First-principles data

| crystal | case | functional | remark | result |
|---|---|---|---|---|
| a-InGaZnO4 at a low density of 4.75 g/cm³ | O atom (bonded to 1 Ga and 2 Zn at 1.78 to 2.01 Å), defect-free, quenched sample 6 | r2SCAN | such values missed their lab check; a learned potential made the glass | ¹⁷O quadrupole coupling constant (C_Q) 4.90 MHz; EFG tensor asymmetry 0.70 |
| Mo(HBr)NBr2 adsorbed on Mo/N-terminated β-Mo2N(001) | - | rev-vdW-DF2 | a bond is so stretched that an adsorbate may be little more than its pieces; some starts fell apart, so it may be short-lived | net QTAIM charge on the adsorbate -0.94 e; work-function difference between the surface with and without the adsorbate, one adsorbate per 1.08 nm² 0.01 eV; top harmonic vibrational frequency of the adsorbed species 1655 cm-1 |
| gas-phase ion-pair formation e⁻ + BH(NMe2) → B(NMe2)⁺ + H⁻ + e⁻ | - | PBE0-D3(BJ)//ωB97X-D3(BJ) | not checked against measurements | thermodynamic energy threshold E_thr at 0 K 10.71 eV |
| B-doped 4H-SiC (P6₃mc, 3.0×10²¹ cm⁻³, 6.25% of Si sites substituted) | periodic array of neutral dopants, site beside 4 C (hexagonal), at the undoped r2SCAN lattice, site symmetry 3m | r2SCAN | not checked against measurements; another form is close in energy, and other methods may prefer it | SOC-induced change in E_VBM − EF (undoped host, rigid-band approximation, same hole concentration) 0.004 eV |
| the gas-phase reaction AsH2(tBu) → AsH3 + Me2C=CH2 | - | ωB97M(2)//PBE0-D3(BJ) | not checked against measurements | reaction enthalpy change, ΔH_rxn (298 K) 85.5 kJ/mol |
| amorphous SiO2 with 4.1 OH/nm² | full inhibitor layer of trimethoxy(phenyl)silane (bound by SiPh(OMe)3 + H* → SiC8H11O2* + CH4O), 1.45 nm² cell, 2.1 molecules per nm² | ωB97M-V//r2SCAN+rVV10 | r2SCAN+rVV10 missed its lab check on layers' densities and losses; one patch of a glass that a learned potential made; the slab has a lower form; this layer may not form | average reaction energy per molecule -0.89 eV; reaction energy for returning the most weakly bound molecule to the layer -1.07 eV |
| wet-etch step in which aqueous OH⁻ breaks the Ge-H bond of SiGe (modeled as the cluster GeH2(SiH3)-H) | 3 further explicit waters, etchant at 1 mol/L, an alternative to the lowest path found, direct path with no adduct | r2SCAN-D4/SMD//B3LYP-D4 | this method missed its lab check; ωB97M-V's barriers for Ge and SiGe are far above those from measured etch rates | activation free energy at 25 °C (largest rise from the reactants or any earlier minimum) 120.0 kJ/mol |
| rearranged form of fluorinated monoclinic ZrO2(-111), with F, after replacing 2.3 O per nm² by 2 F each | reaction O(surface) + 2 HF(g) → 2 F(surface) + H2O(g), 1.33 nm² cell | rev-vdW-DF2//r2SCAN+rVV10 | not checked against measurements; a rebuilt layer, which a real surface needn't reach | coverage-averaged reaction energy, 0 → this coverage -1.23 eV; coverage-averaged reaction energy, 1.5 nm⁻² → this coverage -1.34 eV |
| polar orthorhombic HfO2 (space group Pca2_1) with 6.25% of the cations replaced by Y and 6.25% by Ta | (001) film at 0% biaxial strain, one quasi-random Hf28Y2Ta2O64 cell | r2SCAN+rVV10 | - | mass density ρ 10.223 g/cm^3; effective frequency of the polar lattice vibrations 306 cm-1 |
| defect of charge +2 consisting of holes self-trapped as a peroxide in an amorphous oxide of indium, gallium and zinc in the atomic ratio 1:3:6 | on atoms within a few Å of an O site at the top of the valence band, originally bonded to Zn at 1.87 Å, Zn at 1.91 Å, Zn at 1.92 Å, Fermi level at the conduction band minimum, against the perfect film | r2SCAN | a learned potential made the glass; not checked against measurements, and a related check on crystals missed; one site in one model; the holes would rather be in the valence band | defect formation energy, q = +2 3.74 eV |
| Y on Ta's site in amorphous Ru50Ta50 | mean over sites | PBEsol on r2SCAN geometries | not checked against measurements; a learned potential made the glass; only 1 site gave a value; sites were chosen for an easy hop of the host's atom | Eb(solute–V_Ta), neighbouring pair, positive for attraction 0.42 eV; energy barrier for hopping into an adjacent Ta vacancy 0.38 eV |
| polar o-Hf0.5Zr0.5O2 with 3.12% of the cations replaced by Mg and 1.56% of the O sites left vacant as compensation | (111) film at +1% biaxial strain, one quasi-random Zr16Hf15MgO63 cell | r2SCAN+rVV10 | not checked against measurements | unit-cell dimension a 5.266 Å; cell parameter b 5.064 Å; c-axis lattice constant 5.087 Å |
| the aqueous cleavage of the Ti-O bond of Ti(OH)3-OTi(OH)3 (a cluster model of TiO2) by HF with H3O⁺ | 3 further explicit waters, etchant at 1 mol/L, its parts already together, a path on which the metal first binds the new group | LC-ωPBE-D3(BJ)/SMD//B3LYP-D4 | this method missed its lab check; the change with temperature is unreliable; the metal has fewer neighbors than in many solids, so may react far more easily than its film; the metal may hold too few waters; ωB97M-V's barriers on metals are below measured ones; forms with a further bridge, which can be much lower, were left out | log10 k (Eyring, per bond, k in s⁻¹, 80 °C, 1 M preassociated etchant) 5.7 |
| clean (0001) facet of α-phase Al2O3 | ordered monolayer of the phosphonic acid C12H27O3P (R-PO(OH)2 → RPO3H* + H*, R = dodecyl, H* on a surface anion), 2.56 molecules per nm², 1 per cell | optB88-vdW on rev-vdW-DF2 geometries | this kind of calculation missed its lab check; such changes were mostly too negative; protons moved, so the layer isn't quite the equation's product; includes a rearrangement of the surface | ΔΦ (vacuum level shift, no band bending) -0.33 eV |
| magnesium oxide | substitutional sulfur impurity at the oxygen site, net spin 0 μB at charge +2 and 1 μB at charge +1 | HSE06 | such values missed their lab check | lattice relaxation energy in charge state +1, starting from the relaxed structure of charge state +2 3.57 eV |
| clean adatom-covered Si(111)-(2×2) surface | reaction SiH4(g) → SiH3* + H* (dissociative adsorption; SiH3 goes to the Si rest atom and H to the Si adatom) at an adatom and the nearest rest atom (bare Si and bare Si), 1.54 nm² cell | HSE06-D3(BJ)//r2SCAN+rVV10 | r2SCAN+rVV10 missed its lab check on barriers | energy barrier measured from the adsorbed state 0.73 eV; transition state energy with respect to the isolated reactants 0.37 eV; reverse reaction barrier 2.50 eV; overall reaction barrier, maximum energy rise from any state to a subsequent state 0.73 eV |